Computed values

ordered AlP0.8As0.2 [Imm2, orthorhombic], uniaxial [100] strain of -3%, laterally clamped by PBEsol (remark: without LO-TO splitting) -> top optical phonon 457 cm-1
AlY2LaO6 [P3m1, trigonal] by PBE -> volume 13 Å³/atom